{"formula": "InGaAlP3", "sg": "P3m1", "xc": "r²SCAN", "CBM effective mass [m_e]": 0.14}
{"formula": "Ga₆AlP₇", "sg": "R3m", "case": "uniaxially strained by +2% along [11-20]", "xc": "GGA-PBE", "remark": "doubtful", "CBM effective mass [m_e]": 0.30}
{"formula": "Sn3SiO8", "sg": "P2", "xc": "GGA-PBE", "CBM effective mass [m_e]": 0.20}
{"formula": "BaSnZr₂O₆", "sg": "Pmm2", "xc": "LDA", "CBM effective mass [m_e]": 0.76}
{"formula": "GeTe", "case": "sheet", "xc": "LDA", "remark": "doubtful", "CBM effective mass [m_e]": 0.11}
{"formula": "ZrGe₃O₈", "sg": "C222", "xc": "GGA-PBE", "CBM effective mass [m_e]": 0.38}
{"formula": "CaSnTi₂O₆", "sg": "Pmm2", "xc": "GGA-PBE", "remark": "doubtful", "CBM effective mass [m_e]": 1.08}
{"formula": "Sr₂PbZr₃O₉", "sg": "P4/mmm", "case": "4 GPa", "xc": "LAK", "CBM effective mass [m_e]": 0.83}
{"formula": "ordered AlP₀.₅As₀.₅", "sg": "R3m", "xc": "GGA-PBEsol", "CBM effective mass [m_e]": 0.31}
{"formula": "PbCdI₄", "sg": "P3m1", "xc": "LDA", "CBM effective mass [m_e]": 0.49}
{"formula": "Ga2AlAs2P", "sg": "I-4m2", "xc": "GGA-PBE", "CBM effective mass [m_e]": 0.07}
{"formula": "ordered Sn₀.₇₅Si₀.₂₅C", "sg": "P-43m", "case": "(001)-plane biaxial strain: +1.6%", "xc": "LDA", "CBM effective mass [m_e]": 0.40}